First-principles data

monoclinic SnVO2 (space group #12) was studied in r2SCAN+U, where its percent change of axes for 1 percent of volume (a) equals 0.42, its percent change of axes for 1 percent of volume (b) equals 0.31 and its percent change of axes for 1 percent of volume (c) equals 0.26.
Within r2SCAN+U, orthorhombic SrNiF4 (space group #36) is found to have a percent change of axes for 1 percent of volume (a) of 0.13, a percent change of axes for 1 percent of volume (b) of 0.53 and a percent change of axes for 1 percent of volume (c) of 0.35.
hexagonal Y2AgAuO4 (space group #187) was studied in DFT-r2SCAN, where its percent change of axes for 1 percent of volume (a) equals 0.42 and its percent change of axes for 1 percent of volume (c) equals 0.15.
Within DFT-r2SCAN, rhombohedral HfNb3O6 (space group #148) is found to have a percent change of axes for 1 percent of volume (a) of 0.32 and a percent change of axes for 1 percent of volume (c) of 0.37.
tetragonal Ca4ZnO5 (space group #79) was studied in DFT-r2SCAN, where its percent change of axes for 1 percent of volume (a) equals 0.29 and its percent change of axes for 1 percent of volume (c) equals 0.43.
Within r2SCAN+rVV10, tetragonal ordered InAs0.5P0.5 (space group #122) is found to have a percent change of axes for 1 percent of volume (a) of 0.34 and a percent change of axes for 1 percent of volume (c) of 0.33.
tetragonal CuCd2InS4 (space group #121) was studied in DFT-r2SCAN, where its percent change of axes for 1 percent of volume (a) equals 0.36 and its percent change of axes for 1 percent of volume (c) equals 0.27.
tetragonal NbTe4 (space group #124) was studied in r2SCAN+rVV10, where its percent change of axes for 1 percent of volume (a) equals 0.33 and its percent change of axes for 1 percent of volume (c) equals 0.35.
Within DFT-r2SCAN, CaGe3 (space group I4/mmm) (remark: In frozen waves, with the same functional and other k-points, the mode nearest to the one at 25 cm⁻¹ lies at 45, so that frequency is doubtful) is found to have a percent change of axes for 1 percent of volume (a) of 0.34 and a percent change of axes for 1 percent of volume (c) of 0.33.
Within DFT-r2SCAN, rhombohedral LaIr3 (space group #166) is found to have a percent change of axes for 1 percent of volume (a) of 0.35 and a percent change of axes for 1 percent of volume (c) of 0.30.
Within DFT-r2SCAN, hexagonal Ti6Si2B (space group #189) is found to have a percent change of axes for 1 percent of volume (a) of 0.30 and a percent change of axes for 1 percent of volume (c) of 0.40.
monoclinic Cu2CdSnSe3S (space group #8) was studied in DFT-r2SCAN, where its percent change of axes for 1 percent of volume (a) equals 0.33, its percent change of axes for 1 percent of volume (b) equals 0.32 and its percent change of axes for 1 percent of volume (c) equals 0.35.
tetragonal C8H9F8N4NiSb (space group #129) was studied in r2SCAN+rVV10, where its percent change of axes for 1 percent of volume (a) equals 0.28 and its percent change of axes for 1 percent of volume (c) equals 0.43.
Within DFT-r2SCAN, takedaite (Ca3(BO3)2) is found to have a percent change of axes for 1 percent of volume (a) of 0.16 and a percent change of axes for 1 percent of volume (c) of 0.68.
alpha-TaO(PO4) was studied in DFT-r2SCAN, where its percent change of axes for 1 percent of volume (a) equals 0.29 and its percent change of axes for 1 percent of volume (c) equals 0.43.
monoclinic AgInSeS (space group #9) was studied in r2SCAN+rVV10, where its percent change of axes for 1 percent of volume (a) equals 0.34, its percent change of axes for 1 percent of volume (b) equals 0.25 and its percent change of axes for 1 percent of volume (c) equals 0.32.
monoclinic Y4CuO7 (space group #12) was studied in DFT-r2SCAN, where its percent change of axes for 1 percent of volume (a) equals 0.10, its percent change of axes for 1 percent of volume (b) equals 0.25 and its percent change of axes for 1 percent of volume (c) equals 0.51.
NdSbO4 (space group P21/c) was studied in DFT-r2SCAN, where its percent change of axes for 1 percent of volume (a) equals 0.50, its percent change of axes for 1 percent of volume (b) equals 0.23 and its percent change of axes for 1 percent of volume (c) equals 0.29.
orthorhombic Ni3P (space group #63) was studied in DFT-r2SCAN, where its percent change of axes for 1 percent of volume (a) equals 0.38, its percent change of axes for 1 percent of volume (b) equals 0.31 and its percent change of axes for 1 percent of volume (c) equals 0.31.
hexagonal TiTaAl (space group #194) was studied in DFT-r2SCAN, where its percent change of axes for 1 percent of volume (a) equals 0.33 and its percent change of axes for 1 percent of volume (c) equals 0.34.
CaGa4O7 (space group C2/c) was studied in DFT-r2SCAN, where its percent change of axes for 1 percent of volume (a) equals 0.43, its percent change of axes for 1 percent of volume (b) equals 0.30 and its percent change of axes for 1 percent of volume (c) equals 0.30.
Within DFT-r2SCAN, orthorhombic PdP2O6 (space group #53) is found to have a percent change of axes for 1 percent of volume (a) of -0.04, a percent change of axes for 1 percent of volume (b) of 0.51 and a percent change of axes for 1 percent of volume (c) of 0.52.
Within DFT-r2SCAN, TiSnO4 (space group I41md) is found to have a percent change of axes for 1 percent of volume (a) of 0.41 and a percent change of axes for 1 percent of volume (c) of 0.19.
brownmillerite-type Sr2In2O5 was studied in DFT-r2SCAN, where its percent change of axes for 1 percent of volume (a) equals 0.36, its percent change of axes for 1 percent of volume (b) equals 0.28 and its percent change of axes for 1 percent of volume (c) equals 0.36.